Calculated properties

Within r2SCAN, Cu3Pd5 [I4/mmm] is found to have a DOS near E_F (about ±0.2 eV) of 0.752 states/eV per atom.

Within PBEsol, MgPd6Au [P4/mmm, tetragonal] is found to have a DOS near E_F (about ±0.2 eV) of 1.043 states/eV per atom.

TiRu3Al6 [Amm2] (+1% biaxial strain in the (010) plane) was studied in r²SCAN+rVV10, where its DOS near E_F (about ±0.2 eV) equals 0.349 states/eV per atom.

WZrN2 [Pmma, orthorhombic] was studied in optB88-vdW, where its DOS near E_F (about ±0.2 eV) equals 0.291 states/eV per atom.

Within WC, a two-dimensional structure of ZrSnSe4 (in the ZrSnS4 lattice) is found to have a DOS near E_F (about ±0.2 eV) of 0.210 states/eV per atom.

Fe7Ni [C2/m] (-2% biaxial strain in the (001) plane) was studied in PBE, where its DOS near E_F (about ±0.2 eV) equals 0.990 states/eV per atom, its spin polarization ratio near the Fermi energy equals 9.76 % and its maximum site-projected spin moment equals 2.202 μ_B.

TaN [P63/mmc, hexagonal] (under biaxial strain of -0.5% in the (11-20) plane) was studied in RPBE, where its DOS near E_F (about ±0.2 eV) equals 0.165 states/eV per atom and its Fermi-surface average of v_F equals 4.092 10⁵ m/s.

FeCoPtNi [Pmmm, orthorhombic] (under biaxial strain of -0.8% in the (001) plane) was studied in PBE, where its DOS near E_F (about ±0.2 eV) equals 0.683 states/eV per atom, its Fermi-surface average of v_F equals 3.470 10⁵ m/s, its spin polarization ratio near the Fermi energy equals -46.08 %, its maximum site-projected spin moment equals 2.896 μ_B, its energy difference ΔE with respect to the unstrained lattice equals 1.666 meV atom⁻¹ and its average in-plane stress (σ_xx + σ_yy)/2 (tensile > 0) equals -2.590 GPa.

Within optB88-vdW, CoMo [Pm-3m, cubic] (in the WMo lattice) is found to have a DOS near E_F (about ±0.2 eV) of 1.421 states/eV per atom, a spin polarization ratio near the Fermi energy of -6.15 % and a maximum site-projected spin moment of 1.667 μ_B.

Within PBEsol+D3, Si2CGe [Pmn21, orthorhombic] is found to have a DOS near E_F (about ±0.2 eV) of 0.132 states/eV per atom.

Ti2CdSi [Pmmm, orthorhombic] was studied in PBEsol, where its DOS near E_F (about ±0.2 eV) equals 0.914 states/eV per atom and its Fermi-surface average of v_F equals 2.409 10⁵ m/s.

InGaNAs [P3m1] (+2.4% uniaxial strain along [0001]) was studied in PBE, where its DOS near E_F (about ±0.2 eV) equals 0.117 states/eV per atom.

Within LAK, half-Heusler LuPtBi [F-43m] (remark: doubtful) is found to have a DOS near E_F (about ±0.2 eV) of 0.061 states/eV per atom.

Within PBE+D3(BJ), ZnCdAl [P4mm, tetragonal] (uniaxial [110] strain of -1%) is found to have a DOS near E_F (about ±0.2 eV) of 0.280 states/eV per atom, a Fermi-surface average of v_F of 10.38 10⁵ m/s, an energy difference ΔE with respect to the unstrained lattice of 0.666 meV atom⁻¹ and a uniaxial stress (+ tensile, − compressive) of -0.979 GPa.

MnCoPdNi [Pmm2] was studied in r2SCAN, where its DOS near E_F (about ±0.2 eV) equals 0.498 states/eV per atom, its Fermi-surface average of v_F equals 4.561 10⁵ m/s, its spin polarization ratio near the Fermi energy equals -42.93 % and its maximum site-projected spin moment equals 3.850 μ_B.

ordered Hf0.5Ti0.5TaSi2 [Pmmm, orthorhombic] (pressurized to 10 GPa) was studied in PBE, where its DOS near E_F (about ±0.2 eV) equals 0.445 states/eV per atom.

HfGe [Fm-3m, cubic] was studied in PBEsol, where its DOS near E_F (about ±0.2 eV) equals 0.263 states/eV per atom and its Fermi-surface average of v_F equals 4.892 10⁵ m/s.

Measurements on Cu (Fm-3m) find a shear modulus of 44 GPa (approximate), a Young's modulus of 129.8 GPa (298 K, OFHC grade), a C11 of 168.3 GPa (single crystal, 298 K) and a C12 of 125 GPa (single crystal, 0 K). Within PBEsol, Cu is found to have a DOS near E_F (about ±0.2 eV) of 0.299 states/eV per atom, a Fermi-surface average of v_F of 10.86 10⁵ m/s, a Voigt–Reuss–Hill shear modulus of 61.23 GPa, an aggregate Young's modulus Y (VRH) of 164.3 GPa, an elastic stiffness constant C11 of 214.5 GPa and an elastic stiffness constant C12 of 151.9 GPa.

SrCuTiO4 [I4mm] was studied in PBE+U (remark: doubtful), where its DOS near E_F (about ±0.2 eV) equals 0.089 states/eV per atom.

TaMoSe2Te2 [P-6m2] (+3.6% biaxial strain in the (0001) plane) was studied in LDA (VWN), where its DOS near E_F (about ±0.2 eV) equals 0.600 states/eV per atom.

AuTlAsCl [P3m1, trigonal] (pressurized to 2 GPa) was studied in optB88-vdW, where its DOS near E_F (about ±0.2 eV) equals 0.644 states/eV per atom.

Within PBE, ZnAl [Fd-3m, cubic] is found to have a DOS near E_F (about ±0.2 eV) of 0.351 states/eV per atom and a Fermi-surface average of v_F of 13.29 10⁵ m/s.

CaSi2 [P6/mmm, hexagonal] (in the BaSi2 lattice) was studied in r2SCAN, where its DOS near E_F (about ±0.2 eV) equals 0.539 states/eV per atom.

Within PBEsol, WTiO4 [Cmmm] (-1.5% biaxial strain in the (100) plane, other dimensions held) is found to have a DOS near E_F (about ±0.2 eV) of 0.563 states/eV per atom, an energy difference ΔE with respect to the unstrained lattice of 9.948 meV atom⁻¹ and an average in-plane stress (σ_xx + σ_yy)/2 (tensile > 0) of -10.37 GPa.

TaVC [P3m1, trigonal] was studied in WC, where its DOS near E_F (about ±0.2 eV) equals 0.389 states/eV per atom and its Fermi-surface average of v_F equals 2.578 10⁵ m/s.

Ge [P63/mmc, hexagonal] was studied in r2SCAN, where its DOS near E_F (about ±0.2 eV) equals 0.429 states/eV per atom.

Within rev-vdW-DF2, CoCuAl5 [Cm] is found to have a DOS near E_F (about ±0.2 eV) of 0.355 states/eV per atom.

Within PBEsol, RuCoNiGe6 [Imm2, orthorhombic] (in the RuCoNiSi6 lattice) is found to have a DOS near E_F (about ±0.2 eV) of 0.353 states/eV per atom.

TiSnS2Se2 [C2/m, monoclinic] was studied in vdW-DF, where its DOS near E_F (about ±0.2 eV) equals 0.320 states/eV per atom.

ordered Ni3Ga0.5Al0.5 [P4/mmm, tetragonal] (under biaxial strain of -2% in the (001) plane) was studied in PBEsol, where its DOS near E_F (about ±0.2 eV) equals 0.939 states/eV per atom, its spin polarization ratio near the Fermi energy equals -36.37 %, its maximum site-projected spin moment equals 0.226 μ_B, its energy difference ΔE with respect to the unstrained lattice equals 6.909 meV atom⁻¹ and its average in-plane stress (σ_xx + σ_yy)/2 (tensile > 0) equals -5.042 GPa.

Within PBEsol, Ni6BSi2 [P-62m, hexagonal] (under biaxial strain of -1% in the (0001) plane) is found to have a DOS near E_F (about ±0.2 eV) of 0.446 states/eV per atom.

ReTiS2Se2 [P3m1, trigonal] (pressurized to 1.5 GPa) was studied in SCAN, where its DOS near E_F (about ±0.2 eV) equals 0.714 states/eV per atom.